Al₂CS (11-20) surface (R3m, no. 160), film 10.4 angstroms in thickness by PBE+D2 => ionization potential (IP) 4.76 eV
La2Al2I (P63/mmc) by r²SCAN => DOS within ~0.4 eV of EF 0.413 states/eV per atom
HfTaS₂Te₂ (P2/m, no. 10), sheet, 2-layer stack by r²SCAN+D3(BJ) => average nearest-neighbor distance 2.592 Å, thickness d from the bottommost to the topmost atom 10.31 Å, average interlayer spacing 6.525 Å
Ta3Sn (Pm-3n), Nb substituting for Ta, 1 in 24 by MACE-MPA-0 (machine-learned potential) => substitution energy -0.18 eV
TaMoSe₃Te (P3m1, no. 156), Sb_Te, on 1 of 4 sublattice sites by rev-vdW-DF2 => substitution energy 0.54 eV
ZrSiO₄ (Cmmm, no. 65) by PBE => a-axis length 6.414 Å, cell length b 6.613 Å, unit-cell edge length c 2.984 Å, ρ_calc 4.810 g/cm^3, average nearest-neighbor distance 1.867 Å, average distance between Zr and its 6 nearest neighbours 2.087 Å [measured: ZrSiO4 (zircon, I41/amd): density = 4.56 g/cm³ (theoretical density)]
CsI, (110) film, approx. thickness 10 Å, Tl instead of the outermost Cs by PBE => average nearest-neighbor distance 3.758 Å, thickness d from the bottommost to the topmost atom 6.161 Å, nearest-neighbour distance from a substitution site to the rest of the slab 3.651 Å
In (110) surface (Im-3m, no. 229), film 8.1 angstroms in thickness by LDA (VWN) (remark: doubtful: it includes the strain energy of another functional's geometry) => E_surf 0.47 J/m² [measured: In (I4/mmm): mean surface energy = 0.63 J/m² (generally measured just below the melting point)]
Ag₆SnSb (Pmm2, no. 25) by PBE => a-axis length 4.839 Å, cell length b 6.094 Å, unit-cell edge length c 5.336 Å
TiSTe, sheet, biaxial strain ε∥ = +3% by PBEsol (remark: doubtful) => electron work function 4.97 eV
Zr₃W₂Si₃ (P6₃/mcm, no. 193), neutral Zr_W, 32-site supercell, all Δμ = 0 relative to the elemental phases by revPBE (remark: doubtful: it includes the strain energy of another functional's geometry) => formation energy E_f -0.19 eV
C11b Cr2Al (I4/mmm), Sn substituting for Al, 1 in 9 by PBE => DOS within ~0.4 eV of EF 0.798 states/eV per atom